First-principles data

crystal  space group  system  functional  remark  result
B1 MgO  -  Mn_i, most stable configuration on the diffusion path  HSE06  a rival form or path lies close; not checked against measurements  relaxation volume in charge state +2 with the Fermi level at the valence band maximum 27.6 Å3; V_rel (q = +2, E_F = CBM) 48.3 Å3
HfSiO4  I41/amd  Ge_i, most stable configuration on the diffusion path  PBEsol  depends on the cell's size; a rival form or path lies close; not checked against measurements  relaxation volume in charge state +4 with the Fermi level at the valence band maximum 15.7 Å3; V_rel (q = +4, E_F = CBM) 30.3 Å3
Ta4N5  I4/m  V_N–H complex, lowest-energy N site, H coordinated to 5 Ta  r2SCAN  rough, from a coarse k-mesh  V_rel 0.2 Å3
theta-Al2O3  -  (Mg_Al + Mg_Al) complex, ground-state structure at each charge state q  HSE06  not checked against measurements  relaxation volume in charge state +1 with the Fermi level at the valence band maximum 13.8 Å3; V_rel (q = +1, E_F = CBM) 21.0 Å3
CoSi  P213  V_Si–B complex, B coordinated by 7 Co and 6 Si  r2SCAN  rough, from a coarse k-mesh  V_rel -4.5 Å3
rhombohedral LaAlO3  R-3c  N on O's site next to a vacancy of La, in its lowest form at each charge  DD-r²SCAN  rough, as the host's stress is far from linear; not checked against measurements  relaxation volume in charge state +1 with the Fermi level at the valence band maximum 3.1 Å3; V_rel (q = +1, E_F = CBM) 1.8 Å3
4H-SiC  P63mc  (F_i + Ga_Si) complex, ground-state structure at each charge state q  DD-r²SCAN  not checked against measurements  V_rel (q = 0) 14.1 Å3; biaxial strain coefficient of the formation energy, (001) plane, tensile strain positive, charge state q = 0 -198 meV/%; dE_f/dε for uniaxial stress ∥ [100] (ε > 0 in tension, q = 0, min. over orientations) -94 meV/%; highest slope of formation energy vs. tensile strain among defect orientations, uniaxial stress along [100], charge 0 -72 meV/%
wurtzite BeO  P63mc  (V_Be + B_Be) complex, ground-state structure at each charge state q  DD-r²SCAN  not checked against measurements  relaxation volume in charge state -1 with the Fermi level at the valence band maximum 0.8 Å3; V_rel (q = -1, E_F = CBM) -7.4 Å3; ∂E^f/∂ε_biax, (001) plane, tensile ε > 0, q = -1, E_F = VBM -71 meV/%; lowest slope of formation energy vs. tensile strain among defect orientations, uniaxial stress along [100], charge -1, Fermi level at the valence band maximum -29 meV/%; formation energy change per unit tensile strain under [100] uniaxial stress, highest value over orientations, q = -1, E_F at the valence band maximum -26 meV/%